## amorphous In-Ga oxide (In:Ga = 1:5), hydroxyl's O at interstitial H (charge +1)
r2SCAN with half a core hole results
remark: such values missed their lab check; a learned potential made the glass; some sites include a lasting rearrangement of the glass
displacement of the oxygen K-edge absorption threshold energy from the same atom's defect-free value, maximum over 32 sites: 3.29 eV
O K-edge onset shift std. dev. (1σ, 32 sites): 0.55 eV
shift of the O K-edge absorption onset relative to the same atom without the defect, mean over the 14 sites bonded to 2 Ga: 2.01 eV
O K-edge XAS onset shift vs. the same atom without the defect (mean of the 5 sites with 2 In and 1 Ga nearest neighbors): 2.17 eV
O K-edge XAS onset shift vs. the same atom without the defect (mean of the 9 sites with 1 In and 1 Ga nearest neighbors): 1.44 eV
O K-edge XAS onset shift vs. the same atom without the defect (mean of the 4 sites with 1 In and 2 Ga nearest neighbors): 1.82 eV

## amorphous In-Ga-Zn oxide (In:Ga:Zn = 2:3:1), O atom (neighbours Ga at 1.96 Å (which has 5 O), Zn at 2.06 Å (5 O), In at 2.11 Å (5 O), In at 2.32 Å (5 O); 2.42 Å from the defect) at an O vacancy (charge +2; the missing O was bonded to 2 In, 1 Ga and 1 Zn; nearest metals In at 2.1 Å, Ga at 2.2 Å, In at 2.3 Å, Zn at 2.6 Å and In at 3.2 Å)
LAK with a full core hole on r2SCAN geometries results
remark: such values missed their lab check; a learned potential made the glass
chemical shift of the O K absorption edge onset vs. the same atom with the defect absent: -0.12 eV
O K-edge XANES centroid shift (same atom, with defect minus without): -0.30 eV

## amorphous phase of In-Ga-Zn-O with 2:1:1 cation stoichiometry, O atom (of a hydroxyl; neighbours Ga at 1.94 Å (which has 4 O), Zn at 2.19 Å (5 O), Zn at 2.31 Å (4 O); H at 0.973 Å; 0.97 Å from the defect) at interstitial H (charge +1; as a hydroxyl; nearest metals Zn at 2.4 Å, Ga at 2.5 Å, In at 2.7 Å, Zn at 2.8 Å and Ga at 3.1 Å)
r2SCAN with half a core hole results
remark: such values missed their lab check; a learned potential made the glass
chemical shift of the O K absorption edge onset vs. the same atom with the defect absent: 2.23 eV
O K-edge XANES centroid shift (same atom, with defect minus without): 1.08 eV

## amorphous phase of In-Ga-Zn-O with 2:2:1 cation stoichiometry, O atom (of a hydroxyl; neighbours Zn at 1.99 Å (which has 4 O), In at 2.12 Å (6 O), In at 2.55 Å (6 O); H at 0.985 Å; 0.98 Å from the defect) at interstitial H (charge +1; as a hydroxyl; nearest metals Zn at 2.5 Å, Zn at 2.7 Å, Ga at 2.8 Å, In at 2.8 Å and In at 2.9 Å)
r2SCAN with half a core hole results
remark: such values missed their lab check; a learned potential made the glass
chemical shift of the O K absorption edge onset vs. the same atom with the defect absent: 2.30 eV
O K-edge XANES centroid shift (same atom, with defect minus without): 1.52 eV

## a-InGaZnO4 model prepared by cooling at 3 K/ps, O atom (neighbours Ga at 1.88 Å (which has 4 O), Ga at 1.88 Å (5 O), In at 2.07 Å (5 O); 3.93 Å from the defect) at an O vacancy (charge 0; the missing O was bonded to 2 In, 1 Ga and 1 Zn; nearest metals Zn at 1.5 Å, In at 1.9 Å, Ga at 2.1 Å, In at 3.0 Å and Ga at 3.6 Å)
r2SCAN with a full core hole results
remark: such values missed their lab check; a learned potential made the glass; includes a lasting rearrangement of the glass
chemical shift of the O K absorption edge onset vs. the same atom with the defect absent: 0.23 eV
O K-edge XANES centroid shift (same atom, with defect minus without): -0.02 eV

## amorphous phase of In-Ga-Zn-O with 1:2:1 cation stoichiometry, O atom (of those within 4 Å) whose 1s level changes most at an O vacancy (charge +2)
r2SCAN with a full core hole results
remark: such values missed their lab check; a learned potential made the glass; some sites aren't minima in HSE06; some sites include a lasting rearrangement of the glass
O K-edge XAS onset shift vs. the same atom without the defect (mean of the 6 sites with 2 Ga and 1 Zn nearest neighbors): -0.21 eV
O K-edge XAS onset shift vs. the same atom without the defect (mean of the 3 sites with 2 Ga and 2 Zn nearest neighbors): -0.21 eV
shift of the O K-edge absorption onset relative to the same atom without the defect, mean over the 3 sites bonded to 3 Ga: -0.07 eV
O K-edge XAS onset shift vs. the same atom without the defect (mean of the 3 sites with 2 In and 1 Ga nearest neighbors): -0.29 eV
O K-edge XAS onset shift vs. the same atom without the defect (mean of the 3 sites with 1 In and 2 Ga nearest neighbors): -0.19 eV
ΔE_onset(O K-edge), defect minus pristine at the same atom, mean of 4 sites bonded to 1 In, 2 Ga and 1 Zn: -0.11 eV

## amorphous In-Ga-O with In:Ga = 1:2, O atom (of a hydroxyl; neighbours Ga at 1.97 Å (which has 4 O), In at 2.21 Å (6 O), In at 2.42 Å (6 O); H at 0.995 Å; 1.0 Å from the defect) at interstitial H (charge +1; as a hydroxyl; nearest metals Ga at 2.3 Å, In at 2.6 Å, In at 2.6 Å, Ga at 2.7 Å and Ga at 2.7 Å)
LAK with a full core hole on r2SCAN geometries results
remark: such values missed their lab check; a learned potential made the glass
chemical shift of the O K absorption edge onset vs. the same atom with the defect absent: 1.90 eV
O K-edge XANES centroid shift (same atom, with defect minus without): 1.11 eV

## amorphous phase of In-Ga-Zn-O with 10:1:1 cation stoichiometry, O atom (neighbours In at 2.06 Å (which has 5 O), In at 2.09 Å (6 O), In at 2.09 Å (6 O); 2.95 Å from the defect) at an O vacancy (charge 0; the missing O was bonded to 4 In; nearest metals In at 1.7 Å, In at 2.0 Å, In at 2.5 Å, In at 2.9 Å and Zn at 3.7 Å)
r2SCAN with a full core hole results
remark: such values missed their lab check; a learned potential made the glass
chemical shift of the O K absorption edge onset vs. the same atom with the defect absent: -0.31 eV
O K-edge XANES centroid shift (same atom, with defect minus without): -0.07 eV